First-principles data

(101) surface of α-cristobalite SiO₂ with a single-silanol density of 4.9 nm⁻², C atom (in a molecule with no bond to the surface; bonded to 3 H and C; one of 4 alike) of intact adsorbed SiH3(NiPr2), 0.61 nm⁻² coverage by r2SCAN ΔSCF on r2SCAN+rVV10 geometries (remark: its lab check passed, but had no case like this) → C 1s BE (vs. E_vac of the adsorbate-free surface, one-point calibration to experiment) 290.29 eV
Mo(110)-(2×1)-O (θ = 1/2, 3-fold hollow sites), C atom (in C5HF6O2; bonded to H and 2 C) of reacted hexafluoroacetylacetone (enol) (split into C5HF6O2 (on Mo) and H (on O)), 0.89 nm⁻² coverage by r2SCAN ΔSCF on r2SCAN+rVV10 geometries (remark: its lab check passed, but had no case like this; other products may be lower) → C 1s BE (vs. EF, one-point calibration to experiment) 284.17 eV
a-Si₃N₄ with 4.3 NH₂/nm² and 4.3 NH/nm², C atom (in C9H10O2Ru; bonded to H, 2 C and Ru; one of 5 alike) of reacted RuCpEt(CO)2 (inserted into a surface Si-N bond), 0.86 nm⁻² coverage by r2SCAN ΔSCF on r2SCAN+rVV10 geometries (remark: its lab check passed, but had no case like this; one small patch, and a learned potential made the glass; the surface is metastable, as it has a lower form; other products may be lower) → C 1s BE (vs. E_vac of the adsorbate-free surface, one-point calibration to experiment) 288.54 eV
clean monoclinic HfO₂(001) surface, C atom (bonded to 3 H and C) of intact adsorbed acetic acid, 0.95 nm⁻² coverage by HSE06 ΔSCF on r2SCAN+rVV10 geometries (remark: its lab check passed, but had no case like this; the surface is metastable, as it has a lower form; at best metastable, as a reacted form is lower; a bond of the surface opens) → C 1s BE (vs. E_vac of the adsorbate-free surface, one-point calibration to experiment) 290.48 eV
gaseous ethylenediamine, C atom (bonded to 2 H, N and C; one of 2 alike), isolated, in vacuum by PBEsol ΔSCF on r2SCAN+rVV10 geometries → EB(C 1s) (E_vac = 0, calibrated to one experimental line) 291.35 eV, C 1s binding energy shift relative to C bonded to 4 H in gas-phase CH₄ 0.51 eV
a-Al₂O₃ functionalized with OH at 7.2 groups/nm², C atom (in C12H33HfN4; bonded to 2 H, N and C; C-N 1.48 Å, C-C 1.52 Å) of reacted Hf(NEtMe)4 (turned into C12H33HfN4 (with H from the slab, on O)), 0.45 nm⁻² coverage by HSE06 ΔSCF on r2SCAN+rVV10 geometries (remark: its lab check passed, but had no case like this; one small patch, and a learned potential made the glass; the surface is metastable, as it has a lower form; other products may be lower) → C 1s BE (vs. E_vac of the adsorbate-free surface, one-point calibration to experiment) 291.34 eV
clean NiSi(010) surface (indexed in Pnma with b as the shortest axis), C atom (bonded to 3 H and C) of intact adsorbed Pt(MeCp)Me3, 0.89 nm⁻² coverage by r2SCAN ΔSCF on r2SCAN+rVV10 geometries (remark: its lab check passed, but had no case like this; the thin slab distorts; the surface is metastable, as it has a lower form; partly dissociated, with a bond stretched by over 18%; at best metastable, as a reacted form is lower; a charge-transfer final state, so the main line may lie higher) → C 1s BE (vs. EF, one-point calibration to experiment) 285.25 eV
diamond(100)-(2×1), with one H on each dimer atom, surface C atom (bonded to 4 C; 1.6 Å below the surface's top heavy atom; one of 8 alike) by HSE06 ΔSCF on r2SCAN+rVV10 geometries → EB(C 1s) (E_vac = 0, calibrated to one experimental line) 288.65 eV